PBE+U predicts that Ag2Pb2Fe3O6 in C2/m, No. 12 has a unit-cell edge length a of 6.361 Å, a lattice constant b of 10.92 Å, a unit-cell parameter c of 6.321 Å and an angle between the a and c axes of the conventional cell of 90.50 deg. PET-OMat-S (machine-learned potential) predicts that CuRuSeTe in R3m, No. 160 has a minimum optical phonon frequency ω_min at the Γ point (imaginary modes negative) of 61.12 1/cm.